{"formula": "Co(iPr-amd)2 adsorbed on Si-terminated CoSi2(111) precovered with 0.7 iPr-amd per nm²", "case": "1.49 nm² cell, iPr-amd: N,N'-diisopropylacetamidinate", "xc": "optB88-vdW//rev-vdW-DF2", "remark": "the same calculation in rev-vdW-DF2 missed its lab check on clean surfaces", "adsorption energy (negative if bound) [eV]": -1.95}
{"formula": "tetragonal polymorph of HfO₂ (P42/nmc) with 6.25% of its cation sites taken by Sr and 6.25% by Mo", "case": "fully relaxed Hf₂₈Sr₂Mo₂O₆₄ supercell, one special quasi-random structure", "xc": "r²SCAN+rVV10", "remark": "the tetragonal cell is distorted, and is tetragonal only on average", "mean Bader charge of Sr [e]": 1.60, "mean Bader charge of Hf [e]": 2.73, "mean Bader charge of Mo [e]": 2.82, "mean Bader charge of O [e]": -1.33}
{"formula": "N1 Nb1", "sg": "P6̄m2", "case": "gold diffusing by the vacancy mechanism, replacing niobium, with a niobium-site vacancy as its partner", "xc": "r²SCAN", "Bader charge of Au (in the lowest state) [e]": 0.06, "magnetic moment of Au (in the lowest state) [μB]": 0, "relaxation volume (in the lowest state) [Å³]": -1.6, "shortest Au-N distance (in the lowest state) [Å]": 2.38, "shortest Au-Nb distance (in the lowest state) [Å]": 2.81}
{"formula": "protonolysis reaction SiCl₄(g) + CH₃SH(g) → SiCl₃SCH₃(g) + HCl(g)", "xc": "r²SCAN-D4//ωB97X-D3(BJ)", "reaction enthalpy at 298 K [kJ/mol]": 23.7}
{"formula": "amorphous ternary oxide containing indium and zinc in a mole ratio of 5 to 1", "case": "O atom (bonded to 3 In; 3.91 Å from the defect) (the higher in coupling of 2 such) at interstitial H (charge -1; as a hydroxyl; nearest metals In at 2.5 Å, In at 2.6 Å, In at 2.6 Å, In at 2.8 Å and In at 2.9 Å)", "xc": "LAK on r²SCAN geometries", "remark": "such values missed their lab check; a learned potential made the glass; it may ionize in a larger cell; metals trap two of the electrons, and in HSE06 such forms are almost never as stable as charge +1", "quadrupole coupling C_Q of ¹⁷O [MHz]": 5.02}
{"formula": "lone calcium atom on a free-standing one-layer 1T-TiS₂ membrane with two S vacancies, one in each face and as near each other as possible", "xc": "RPBE on r²SCAN+rVV10 geometries", "remark": "the same calculation in r2SCAN+rVV10 missed its lab check; includes a lasting relaxation of the sheet; the empty opening is metastable", "binding energy (at its deepest site, against the free atom, positive if bound) [eV]": 3.74, "energy relative to an adatom on the pristine sheet (at its deepest site) [eV]": 0.38}
{"formula": "silanol-terminated SiO₂ (α-cristobalite, (101) face) with 4.9 single ≡Si–OH sites per nm²", "case": "C atom (in C4H12NSi; bonded to 2 H, N and C; one of 2 alike) of the adsorbed product of the step O-H* + SiH2(NEt2)2 → O-SiH2(NEt2)* + HNEt2, coverage = 0.61/nm2", "xc": "PBEsol ΔSCF on r²SCAN+rVV10 geometries", "remark": "not checked against measurements; the product may have lower forms", "core-level C 1s binding-energy shift (relative to C bonded to 2 H, N and C in gaseous SiH2(NEt2)2) [eV]": 0.07}
{"formula": "monoclinic Ga₂O₃", "case": "Oᵢ-Hf_Ga, charge 0, spin 1/2, on the Ga site with 6 O at a mean 2.00 Å, about C1 symmetry, nucleus: Hf with 7 O at 2.04 to 2.22 Å, part of the defect, 2.08 Å from the atom with the most spin", "xc": "HSE", "remark": "this charge is never the stable one", "net spin on the atom (in its Voronoi cell) [electrons]": -0.013, "net s spin on the atom (in its PAW sphere) [electrons]": -0.001, "net p spin on the atom (in its PAW sphere) [electrons]": -0.001, "net d spin on the atom (in its PAW sphere) [electrons]": -0.012}